Computed values

Zn4S2SeTe (space group Pm); r²SCAN; cell volume per atom: 22.5 Å^3/atom
HfAg4Zn (space group No. 216); HSE (remark: doubtful: it includes the strain energy of another functional's geometry); ΔEf: 0.20 eV per atom
ZnCuSn2O6 (space group No. 146); revTPSS (remark: doubtful: it includes the strain energy of another functional's geometry); ΔEf: -1.39 eV per atom
W2Mo2NbCrC6 (space group No. 8), -3.6% biaxial strain in the (001) plane; HSE; cell volume per atom: 9.6 Å^3/atom
9R-barium metasilicate, +1.5% biaxial strain in the (0001) plane, other dimensions held; HSE03; theoretical bandgap energy: 4.68 eV
A15 V3Pt (space group Pm-3n), -2% uniaxial strain along [111]; DFT-LDA; theoretical bandgap energy: 0.00 eV; vs measured: unstrained V3Pt (A15, Pm-3n): band gap 0 eV (a metal, no gap)
K2BaCd2S4 (space group No. 12); PET-MAD-S 1.6 (machine-learned potential); lowest zone-center optical phonon frequency (negative if imaginary): 41.06 cm^-1
TaIrCo6 (space group No. 123); TM (remark: doubtful); ΔEf: -0.03 eV per atom
Au4Si2TeSe5 (space group Cm); HSE; theoretical bandgap energy: 0.69 eV
CoPt2Cu2 (space group No. 164), -2.4% uniaxial strain along [0001]; r²SCAN; D(E) averaged from about 0.2 eV below to about 0.2 eV above EF: 0.675 states/eV per atom; spin polarisation in the vicinity of the Fermi level: -49.06 %; maximum local spin moment: 2.067 μB; ΔE vs. the undeformed cell: 6.814 meV per atom; σ (uniaxial, tension positive): -6.644 GPa
PuCl3 (plutonium trichloride), free-standing 2D crystal; HSE (remark: doubtful); electron affinity χ: 3.93 eV
ScCsTe2O8 (space group No. 164), on the lattice of ScCsSe2O8; PBEsol0; theoretical lowest direct band-gap energy E_dir: 5.556 eV